hydroxylated α-cristobalite SiO$_2$(101) (single silanols, 4.9 OH/nm²), reaction O-AlMeCl* + H2O2 → O-AlCl(OOH)* + CH4 (co-reactant's ligand exchange; following O-H* + AlMe2Cl → O-AlMeCl* + CH4; the grafted Al is bonded to one O and one OH of the surface), 1.63 nm² cell by transition-state theory on r2SCAN+rVV10 (remark: this method missed its lab check on barriers) => common logarithm of the rate coefficient in s⁻¹ for reaction from the adsorbed state at T = 400 °C 5.2